Calculated properties

crystal	space group	case	theory	energy of cleavage [J/m²]
LiC12	P6/mmm	sheet, 2 layers	LDA	0.20
CuSnO2	P4mm	two-dimensional (2D) nanosheet, 3 layers	r2SCAN+D3(BJ)	0.34
BiSbS3	Cm	sheet, 2 layers	r2SCAN+rVV10	0.24
Sb2Se2Te	R3m	two-dimensional (2D) nanosheet, 3 layers	PET-OMAD-S+D3(BJ) (machine-learned potential)	0.74